{"compound": "monoclinic ScAl2InO6", "space_group": "Cm", "method": "r²SCAN", "CBM effective mass [m_0]": 0.48}
{"compound": "trigonal SiSSe", "space_group": "P3m1", "method": "PBEsol+D3(BJ)", "CBM effective mass [m_0]": 0.33}
{"compound": "monoclinic AuCuO4F2", "space_group": "C2", "method": "PBE+D3", "CBM effective mass [m_0]": 0.91}
{"compound": "GeSb2Se4", "space_group": "R3m", "method": "r2SCAN+rVV10", "CBM effective mass [m_0]": 0.17}